When orthorhombic MoN (molybdenum mononitride) in Pnma is calculated with PBEsol, the density ρ is 9.23 g/cc and the N(EF) is 0.45 per eV per atom. Experiment gives MoN (hexagonal) a density of 9.18 g/cm³ (theoretical density).

When betaII-trilithium vanadate is calculated with an optimally tuned hybrid (PBE-based), the offset of the lowest direct gap above the band gap, calculated with the optimally tuned hybrid is 0.07 eV, the optimally tuned short-range exact-exchange fraction is 25.9 % and the Wannier spread Ω of the orbital used for tuning is 1.00 Å².

We ran r2SCAN on orthorhombic Hg3Ca7N2 in Cmmm and found that its density ρ is 5.28 g/cc and its cohesion energy is 2.87 eV per atom.

We ran DD-r²SCANH with spin-orbit coupling on orthorhombic AlCsSeI2 in Immm and found that its computed band-gap energy is 5.10 eV.

We ran r²SCAN+rVV10 on tetragonal SnHgAg2S4 in I-42m and found that its net spin moment is 0.00 μB per atom.

When orthorhombic Eu2IBrF2 in Pmma is calculated with r²SCAN+rVV10, the maximum magnetic moment on an individual atom is 6.77 Bohr magnetons, the magnetisation μ0M is 1.15 T and the FM stabilisation energy against the most favourable competing order is 0.0 meV per magnetic atom.

When cubic Al4TaSc in F-43m is calculated with r2SCAN, the ΔEf is -0.40 eV per atom.

When HBO2 in Cc is calculated with r2SCAN, the net spin moment is 0.00 μB per atom.

We ran r2SCAN on tetragonal GdCa2NaS4 in I4/mmm and found that its ΔEf is -2.27 eV per atom.

We ran r²SCAN+rVV10 on monoclinic Hg3Cs2S4 in C2/c (spin-paired calculation) and found that its bulk modulus K is 17 GPa.

When trigonal Pt2YLiP2 in P-3m1 is calculated with r2SCAN, the ΔEf is -1.09 eV per atom.

We ran r²SCAN+U on orthorhombic V2SiO4 in Pmma and found that its net spin moment is 0.00 μB per atom.

When monoclinic MoCuF8 in P21 is calculated with r²SCAN+U, the density ρ is 3.54 g/cc and the energy above the convex hull of competing phases is 35 meV per atom.

We ran PBE on tetragonal Ir2DySi in I41/amd and found that its density ρ is 13.23 g/cc, its energy above the convex hull of competing phases is -38 meV per atom and its N(EF) is 0.36 per eV per atom.

We ran HSE06 on triclinic Na2S2O7 (sodium pyrosulphate) in P1 and found that its computed minimum direct band gap is 7.08 eV, its density ρ is 2.26 g/cc and its energy above the convex hull of competing phases is 10 meV per atom. Experiment gives Na2S2O7 (P-1) a density of 2.658 g/cm³.

When InHf2NbO8 in P1 is calculated with r²SCANh, the energy above the convex hull of competing phases is 36 meV per atom.

When tetragonal ThPS in P4/nmm is calculated with r2SCAN, the density ρ is 7.55 g/cc, the energy above the convex hull of competing phases is 24 meV per atom, the cohesion energy is 5.86 eV per atom and the N(EF) is 0.31 per eV per atom.

We ran r2SCAN on trigonal Mg2SrSb2 in P-3m1 and found that its density ρ is 4.15 g/cc and its cohesion energy is 3.00 eV per atom. In the lab, it shows a density of 4.2 g/cm³ (Al2CaSi2 type, X-ray density).

When trigonal Mg2EuAs2 in P-3m1 is calculated with r²SCAN+U, the total-energy difference between valence configurations (trivalent minus divalent) is 1.61 eV per ion and the relative volume decrease for the 2+ → 3+ valence transition is 7.0 %.

We ran r²SCAN+rVV10 on orthorhombic MnYCsTe3 in Cmcm and found that its V/N is 36.1 Å3/atom.

When orthorhombic SbOF (antimony(III) oxide fluoride) in Aem2 is calculated with r2SCAN, the net spin moment is 0.00 μB per atom.

When orthorhombic NaN5 (sodium pentazolate) in Pmn21 is calculated with HSE06, the computed band-gap energy is 7.26 eV.

When monoclinic Hf3Bi2Lu2S12 in C2/m is calculated with HSE06, the computed band-gap energy is 2.04 eV.

We ran r²SCAN+U on orthorhombic MnBeF4 in Pnma (remark: the magnetic order is undecided) and found that its maximum magnetic moment on an individual atom is 4.20 Bohr magnetons, its magnetisation μ0M is 0.00 T and its FM stabilisation energy against the most favourable competing order is 0.0 meV per magnetic atom.